Simulation summary

* EuAuAs(11-20) surface (space group P6<sub>3</sub>/mmc, No. 194), 4.4 Å thin film: HISS magnetization M 2.33 Bohr magnetons per atom
* CsRbKCdF<sub>5</sub> (space group Imm2, No. 44): DFT (PBEsol) VRH shear modulus G 14.24 GPa, Hill-averaged Young's modulus 37.74 GPa, highest zone-center phonon frequency of the computed cell 444.6 cm^-1, formation energy referenced to the Immm phases of CsK<sub>2</sub>CdF<sub>5</sub> and CsRb<sub>2</sub>CdF<sub>5</sub> 2.350 meV per atom, isotropic Poisson ratio (VRH) 0.325, polycrystalline longitudinal sound velocity 3.586 km/s